We ran DFT-HSE06 on a sheet of ScInSnF6 (P3) (1 layer) and found that its calculated band-gap energy is 4.9 eV.

When the (11-20) surface of V4N2PAs (P-6m2) (6.0 Å film) is calculated with optB88-vdW, the calculated band-gap energy is 0.0 eV.

We ran DFT-HSE06 on CoNiAs(110) (No. 216) (t_film = 5.7 Å) and found that its calculated band-gap energy is 0.0 eV.

When RuPt7Al8 (No. 221) is calculated with LAK, the calculated band-gap energy is 0.0 eV.